| compound | symmetry | case | method | remark | substitutional energy [eV] |
|---|---|---|---|---|---|
| Mg3Cd3SSe5 | Cm | substitutional bismuth impurity at the magnesium site (site 2 of 3), substitution level 1/9 | r²SCAN | - | 3.82 |
| Ti8Al3 | C2/m | substitutional indium impurity at the aluminum site (next to 12 Ti), substitution level 1/9 | r²SCAN | - | 0.34 |
| V7Pd | I4/mmm | Au substituting for Pd, 1 in 4 | PBEsol | - | 0.38 |
| Sr4Nb3O10 | I4/mmm | substitutional yttrium impurity at the strontium site (9-fold site), substitution level 1/8 | rev-vdW-DF2 | doubtful: it includes the strain energy of another functional's geometry | 0.85 |